DFT results

formula & system & method & remark & initial-state chemical shift of the Ga 1s binding energy from its mean in the defect-free film [eV] & Ga 1s BE shift (initial state only, same atom, defective minus pristine) [eV] \\
\hline
amorphous InGaZnO4 & Ga atom (bonded to 4 O; 3.63 Å from the defect) at an O vacancy (charge 0; the missing O was bonded to 1 Ga and 3 Zn; nearest metals Ga at 1.5 Å, Zn at 1.5 Å, Zn at 2.6 Å, Zn at 2.7 Å and Ga at 3.6 Å) & DFT-r2SCAN & not checked against measurements; a learned potential made the glass; with the core hole its sign may differ & 0.24 & 0.09 \\